{"compound": "monoclinic Ba4SnI4", "space_group": "C2/m, monoclinic", "method": "r²SCAN+rVV10", "distance to the next valence band [eV]": 0.38}
{"compound": "rhombohedral (NH4)4Rh(NO3)Cl6", "space_group": "R32, rhombohedral", "method": "r²SCAN+rVV10", "distance to the next valence band [eV]": 0.00}
{"compound": "triclinic C17H16O4", "space_group": "P1, triclinic", "method": "r²SCAN+rVV10", "distance to the next valence band [eV]": 0.35}
{"compound": "monoclinic dilanthanum triselenide", "space_group": "P21/m, monoclinic", "method": "r²SCAN+rVV10", "distance to the next valence band [eV]": 0.41}
{"compound": "triclinic Li2PbThBr8", "space_group": "P-1, triclinic", "method": "r²SCAN+rVV10", "distance to the next valence band [eV]": 0.28}
{"compound": "orthorhombic Rb2SnBr4", "space_group": "Cmmm, orthorhombic", "method": "r²SCAN+rVV10", "distance to the next valence band [eV]": 1.31}
{"compound": "orthorhombic Sr3GeSe4", "space_group": "Pmn21, orthorhombic", "method": "r²SCAN+rVV10", "distance to the next valence band [eV]": 0.00}
{"compound": "tetragonal PrBi2O4Br", "space_group": "P4/mmm, tetragonal", "method": "r²SCAN", "distance to the next valence band [eV]": 0.56}